amorphous GaZnO_x (Ga/Zn = 5/1), O atom (neighbours Ga at 1.81 Å (which has 4 O), Ga at 1.82 Å (4 O); 2.23 Å from the defect) at an O vacancy (charge +1; the missing O was bonded to 3 Ga; nearest metals Ga at 1.8 Å, Ga at 1.9 Å, Ga at 2.9 Å, Zn at 3.7 Å and Ga at 3.7 Å)
functional: LAK on r2SCAN geometries
remark: not checked against measurements; a learned potential made the glass; this form is never the stable one in HSE06
isotropic ¹⁷O hyperfine constant a_iso: -128 MHz
principal ¹⁷O HFCC (smallest in magnitude): -119 MHz
¹⁷O hyperfine principal value (intermediate in magnitude): -121 MHz
¹⁷O hyperfine tensor eigenvalue of greatest magnitude: -145 MHz

a-Si3N4 with 4.3 NH2/nm² and 4.3 NH/nm², reaction [C5H7O2]* + HfI4 → I* + [C5H7O2]HfI3 at a full inhibitor layer of acetylacetone (enol) (bound by Hacac + NH2* → C5H7O2* + NH3; 3.4 per nm²), lateral cell area 1.16 nm², under 10 Pa of gas
functional: transition-state theory on r2SCAN+rVV10
remark: not checked against measurements; a higher saddle may lie on the way; its edge-sharing tetrahedra may be unusually reactive; one patch of a glass that a learned potential made; the slab has a lower form; with estimated vibrations
Arrhenius activation energy E_a with the adsorbed state as initial state, T = 250 °C: 3.93 eV
log10 of the prefactor of the reaction from the adsorbed state in s⁻¹ at 250 °C: 13.1
log k (base 10, k in s⁻¹) for the surface reaction from the adsorbed state at 250 °C: -24.7
common logarithm of the rate coefficient for the reverse process (per second) at 250 °C: -16.5
log10 of the reactive sticking probability at 250 °C: -30.3